Simulation summary

[DFT-PBEsol] triclinic Ti5Hf2C2N5 (P-1, #2), neutral N monovacancy (next to 3 Hf and 3 Ti), supercell size: 28 atoms, reference: pure elements: defect formation enthalpy ΔH_f = 3.0 eV
[PET-OMAD-S (machine-learned potential)] rhombohedral Ag4Cu3 intermetallic (R-3m, #166), neutral Ag monovacancy (next to 12 Ag), 28-atom supercell, Cu-rich conditions: defect formation enthalpy ΔH_f = 0.9 eV